Computed values

| crystal | symmetry | case | functional | remark | result |
|---|---|---|---|---|---|
| otherwise chlorine-covered germanium (001)-(2×1) surface | - | reaction GaCl3(g) → GaCl2* + Cl* (dissociative adsorption) at the two atoms of one dimer (bare Ge and bare Ge), 2.56 nm² cell | r²SCAN+rVV10 | - | zero-point vibrational energy (ZPVE) correction to the reaction energy of the product relative to the separated reactants 0.03 eV |
| amorphous multicomponent oxide with In, Ga and Zn cations in a mole ratio of 2:3:1 | - | O atom (neighbours Ga at 1.94 Å (which has 5 O), Ga at 1.95 Å (5 O), Ga at 2.15 Å (5 O), In at 2.18 Å (5 O); 2.49 Å from the defect) at an O vacancy (charge 0; the missing O was bonded to 1 In and 2 Ga; nearest metals Ga at 1.5 Å, Ga at 1.5 Å, In at 2.3 Å, Ga at 2.7 Å and Ga at 3.5 Å) | LAK on r²SCAN geometries | such values missed their lab check; a learned potential made the glass | electric quadrupole coupling constant C_Q of the O-17 nucleus 3.72 MHz; asymmetry parameter η of the electric field gradient tensor 0.44 |
| alpha-quartz SiO2 | P3221 | As on Si's site next to a vacancy of O, in its lowest form at each charge | hybrid DFT (HSE06) | the supercell may bias an open shell's anisotropy; not checked against measurements | ε(0/-1) − E_VBM at ΔV/V = -1.5% (hydrostatic) 5.340 eV; ε(0/-1) − E_VBM at ΔV/V = +1.5% (hydrostatic) 5.295 eV; thermodynamic transition level ε(0/-1) relative to the valence band maximum under -2% biaxial strain in the (001) plane 5.395 eV; ε(0/-1) − E_VBM for the lowest-energy orientation under [100] uniaxial stress at -1% strain 5.313 eV; ε(0/-1) − E_VBM for the lowest-energy orientation under [100] uniaxial stress at +1% strain 5.265 eV |
| gold | Fm-3m, #225 | (111) top surface, current along [10-1], single crystal with fully diffuse surfaces | r²SCAN + a Boltzmann size-effect model | not checked against measurements | line resistivity at 295 K (5 nm CD, aspect ratio 1) 14.8 μΩ cm; line resistivity at 295 K (10 nm CD, aspect ratio 1) 9.26 μΩ cm; line resistivity at 295 K (20 nm CD, aspect ratio 1) 6.22 μΩ cm |
| bare TiN(100) | - | reaction [C5H4N]* + MoCl5 → Cl* + [C5H4N]MoCl4* at a full inhibitor layer of pyridine (bound by pyridine → C5H4N* + ½ H2; 4.5 per nm²), 1.78 nm² cell, gas at 10 Pa | transition-state theory on rev-vdW-DF2//r²SCAN+rVV10 | not checked against measurements; a structure isn't fully relaxed; each molecule is taken to wait as the bound ion; from a constrained structure, not a true saddle; its electronic state is in doubt; the adsorbed precursor is ionized, so this holds only at about one per cell; with estimated vibrations | log k (base 10, k in s⁻¹) for the surface reaction from the adsorbed state at 400 °C -18.3 |
| gas-phase dissociative electron attachment e⁻ + Ir(hfac)(CO)2 → Ir(CO)2 + hfac⁻ | - | hfac: hexafluoroacetylacetonato | B2GP-PLYP-D3(BJ)//ωB97X-D3(BJ) | not checked against measurements | thermochemical threshold at 0 K 0.82 eV |
| low-density a-InGaZnO4 model with ρ = 5.53 g·cm⁻³ | - | O atom (bonded to 2 Ga and 1 Zn; 3.29 Å from the defect) at an O vacancy holding one H (charge -1; as H on metal; the missing O was bonded to 1 In, 1 Ga and 1 Zn; nearest metals Ga at 1.8 Å, Zn at 1.9 Å, In at 2.6 Å, Ga at 2.8 Å and Ga at 3.4 Å) | DFT (r2SCAN) | not checked against measurements; a learned potential made the glass; metals trap two of the electrons, and in HSE06 such forms are almost never as stable as charge +1; without the cell's charged background, about 0.2 eV higher per unit of positive charge; with the core hole its sign may differ | O 1s binding energy shift in the initial-state approximation, relative to the O mean in the pristine film -0.10 eV; initial-state O 1s core-level binding energy shift relative to the same atom in the defect-free structure 0.26 eV |
| gas-phase fragmentation of the AlH2(NiPr2)⁻ anion to H⁻ and neutral AlH(NiPr2) | - | - | ωB97M-V//ωB97X-D3(BJ) | not checked against measurements; the ion is at best metastable | E_diss at 0 K 2.83 eV |
| substitutional C at a site 4.4 Å below the Ru(10-11) surface | - | C relaxes off the site | rev-vdW-DF2 | this method missed its lab check on pure metals | energy cost of replacing one ruthenium atom by carbon, relative to gaseous CH4 less 2 H2 and to solid ruthenium 4.54 eV |
| amorphous In-Zn oxide (In:Zn = 1:5) | - | Zn atom (bonded to 4 O; to 5 O without the defect; 2.05 Å from the defect) at an O vacancy (charge +2; the missing O was bonded to 4 Zn; nearest metals Zn at 2.1 Å, Zn at 2.5 Å, Zn at 2.6 Å, Zn at 2.7 Å and Zn at 3.7 Å) | LAK on r²SCAN geometries | such values missed their lab check; a learned potential made the glass; includes a lasting rearrangement of the glass | C_Q(⁶⁷Zn) 15.8 MHz |
| monoclinic HfO2 | P21/c | Mn on Hf's site, charge +2, spin 5/2, about C1 symmetry, nucleus: O with 3 Hf at 2.14 to 2.20 Å, 2.92 Å from the atom with the most spin | PBEsol on HSE06 geometries | - | Fermi contact hyperfine coupling a_iso of ¹⁷O -5.17 MHz; anisotropic ¹⁷O hyperfine coupling constant b (A∥ = a + 2b) -17.1 MHz; e²qQ/h for ¹⁷O -7.78 MHz; spin density integrated over the atom's Voronoi cell 0.550 electrons |
| the aqueous equilibrium [Ga(H2O)6]³⁺ + C4H5NO4²⁻ ⇌ [Ga(C4H5NO4)(H2O)3]⁺ + 3 H2O | - | ligand, in any protonation state: L-aspartate | ωB97M-V/SMD//B3LYP-D4 with 12 explicit outer waters | this method missed its lab check; the method's mean absolute error on like measurements is 1.8 log units | log10 of the association constant at 25 °C 14.9; ΔrG° at 25 °C -85.2 kJ mol⁻¹ |